DFT results

formula	symmetry	system	theory	remark	EA [eV]
K$_{2}$MgGeSe$_{4}$	-	(100)-oriented film, around 12 Å in thickness, indices relative to the ordered structure's axes, outermost Se exchanged for S	vdW-DF	-	3.15
monoclinic CaSn$_{2}$Br$_{6}$	#12	2D sheet, 2 layers thick	DFT-LDA	-	4.22
(100)-oriented tetragonal CuIn$_{2}$AsSe$_{2}$ surface	#119	8.4 Å thin film	GGA-PBEsol	-	4.45
(100)-oriented orthorhombic BaZnO$_{2}$ surface	#62	9.0 Å thin film	GGA-PBEsol	-	1.81
(100)-oriented tetragonal YBiSe surface	#129	4.2 Å thin film	TASK	-	3.21
GaAlBi2	R3m	(11-20) surface, 4.5 Å film	N12	-	3.33
HgPtCl6	C2/m	sheet, 1 layer	HISS	-	5.16
(100)-oriented tetragonal K$_{2}$CdSnS$_{4}$ surface	#121	15.4 Å thin film	DFT-LDA	-	4.09
(100)-oriented orthorhombic CaMgGe surface	#62	14.8 Å thin film	MS-PBEl	-	1.80
BaAgBi	P4/nmm	(100) surface, 7.5 Å film	r²SCAN	-	3.06
(100)-oriented tetragonal Pr$_{2}$NBi surface	#129	4.6 Å thin film	EV93	-	2.26
(110)-oriented orthorhombic CdHg$_{2}$Se$_{2}$Te surface	#36	13.2 Å thin film	sX-LDA	-	4.78
(100)-oriented tetragonal Cs$_{2}$CuAuBr$_{6}$ surface	#139	15.1 Å thin film	GGA-PBEsol	-	5.13
(100)-oriented orthorhombic CdHg$_{4}$STe$_{4}$ surface	#44	9.0 Å thin film	GGA-PBEsol	-	4.30
(110)-oriented cubic FrTlCl$_{3}$ surface	#225	15.6 Å thin film	r²SCAN	-	4.83
InGeS3	-	sheet	r2SCAN+D3(BJ)-ATM	-	4.68
(010)-oriented monoclinic Ge$_{2}$SeTe surface	#8	10.1 Å thin film	r²SCAN	-	4.12
(100)-oriented orthorhombic Ga$_{2}$AsSb surface	#31	6.2 Å thin film	GGA-PBEsol	-	4.77
BSe	R3m	sheet, 4 layers	r2SCAN+D3(BJ)	doubtful	3.09
MgLa2ZrO6	P21/c	(010) surface, 11.5 Å film	GGA-PBEsol	-	2.10
Mg3BN3	P63/m	(0001) surface, 11.2 Å film	HSE	-	2.44
(100)-oriented tetragonal Cd$_{5}$Se$_{4}$Te surface	#82	4.9 Å thin film	HSE	-	3.84
(100)-oriented orthorhombic CdSnO$_{3}$ surface	#62	5.6 Å thin film	DFT-LDA	-	5.54
TlAu3O6	C2/m	sheet, 1 layer	HISS	-	4.01